First-principles data

NaBa2CaHf3TaO12 [#1]; r2SCAN; density 7.60 g/cm³; energy above competing phases 36 meV/atom; cohesive energy 6.85 eV/atom
BeTe [P63mc], temperature: 300; r2SCAN+rVV10; lattice thermal conductivity along c at 300 K by the Boltzmann equation in r2SCAN 47.18 W/(m K)
PdIr3O8 [#65]; r2SCAN; density 10.49 g/cm³; energy above competing phases 6 meV/atom; cohesive energy 4.84 eV/atom; states at Fermi level 0.41 per eV per atom
CaNiO3 [Cmcm], (132) surface, no spin; r2SCAN (remark: may be polar); surface energy 1.48 J/m2
Hf2TiO6 [#136]; r2SCAN; volume 11.8 Å³/atom
CaMn2Nb3O9(10-14) slab [#158]; r2SCAN; surface energy 1.09 J/m2
HgZnBe2Te4 [Pc]; HSE06; complexity factor of the electrons in HSE06 1.9; electron mass in HSE06, in the lightest direction 0.29 mₑ; electron mass in HSE06, in the heaviest direction 0.63 mₑ; least vertical distance from the electrons' band to the next, near its edge, in HSE06 0.04 eV; assured complexity factor of the electrons in HSE06 1.1; assured density-of-states mass of the electrons in HSE06 0.46 mₑ
K2MgSb [P4/nmm]; r2SCAN; width of the clear window above the lowest plasmon 0.53 eV; width of the hyperbolic range of photon energy 0.63 eV; chroma C* 8; lightness L* 50; redness a* 5; yellowness b* -6
AuGaO2 [R-3m]; HSE06; calculated least direct gap 2.98 eV
Rb4Re2O9 [#1]; r2SCAN; calculated band gap 2.87 eV
scheelite-type calcium tungstate; HSE06; calculated least direct gap 5.83 eV; density 6.05 g/cm³; energy above competing phases -115 meV/atom; vs experiment: density 6.12 g/cm³ (scheelite, X-ray density)
Ba3La2Ge2Se4 [R-3m]; r2SCAN+rVV10; width of the hyperbolic range of photon energy 0.00 eV; chroma C* 9; lightness L* 53; redness a* 8; yellowness b* -3; least plasma energy over polarisations 0.07 eV